We ran DD-PBE0 on HSE06 geometries on the (P_Si–Cl_C) defect complex in 4H-SiC (4H polytype, charge +1, spin 1/2, on the hexagonal site of C and the hexagonal site of Si, about Cs symmetry, nucleus: Cl with 3 Si at 2.20 to 2.46 Å, part of the defect, 2.46 Å from the atom with the most spin) (remark: the isotropic part lacks core polarization) and found that its ³⁵Cl isotropic hyperfine coupling constant is 71.6 MHz and its b(³⁵Cl) (with A∥ = a + 2b) is 2.23 MHz.
When the (Y_Zr–Cl_O) defect complex in m-ZrO2 (charge +1, spin 1/2, on the O site with 3 Zr at a mean 2.09 Å, about C1 symmetry, nucleus: Cl with 2 O at 2.37 to 2.70 Å, 3 Zr at 2.47 to 3.03 Å and 1 Y at 2.74 Å, part of the defect, 2.37 Å from the atom with the most spin) is calculated with PBEsol on HSE06 geometries (remark: this charge is never the stable one; the isotropic part lacks core polarization; in a test radical the isotropic part was over 25% off the all-electron value), the ³⁵Cl isotropic hyperfine coupling constant is 51.3 MHz and the b(³⁵Cl) (with A∥ = a + 2b) is 31.5 MHz.
We ran HSE06 on Cl on O's site next to Si on Al's site in α-Al2O3 (R-3c) (charge -1, spin 1/2, about C1 symmetry, nucleus: Cl with 3 Al at 2.13 to 2.22 Å, part of the defect, 2.71 Å from the atom with the most spin) (remark: the isotropic part lacks core polarization; in a test radical the isotropic part was over 25% off the all-electron value) and found that its ³⁵Cl isotropic hyperfine coupling constant is 44.1 MHz and its b(³⁵Cl) (with A∥ = a + 2b) is 4.51 MHz.